When TiCoB in P$\bar{6}$2m is calculated with r2SCAN meta-GGA, the interband ε$_2$ at 0.5 eV is 33, the interband ε$_2$ at 0.75 eV is 32, the interband ε$_2$ at 1 eV is 30, the interband ε$_2$ at 1.25 eV is 25, the interband ε$_2$ at 1.5 eV is 27 and the interband ε$_2$ at 2 eV is 24.
We ran r2SCAN meta-GGA on Ca$_4$Zn in P$\bar{4}$2$_1$c and found that its interband ε$_2$ at 0.5 eV is 83, its interband ε$_2$ at 0.75 eV is 55, its interband ε$_2$ at 1 eV is 27, its interband ε$_2$ at 1.25 eV is 15, its interband ε$_2$ at 1.5 eV is 9.4 and its interband ε$_2$ at 2 eV is 4.9.
When YAu$_2$ZnAl in I$\bar{4}$m2 is calculated with r2SCAN meta-GGA, the interband ε$_2$ at 3 eV is 10 and the interband ε$_2$ at 5 eV is 7.2.
We ran r2SCAN meta-GGA on Zr$_3$PtN in Cmcm and found that its interband ε$_2$ at 0.5 eV is 43, its interband ε$_2$ at 0.75 eV is 41, its interband ε$_2$ at 1 eV is 32, its interband ε$_2$ at 1.25 eV is 29, its interband ε$_2$ at 1.5 eV is 27 and its interband ε$_2$ at 2 eV is 20.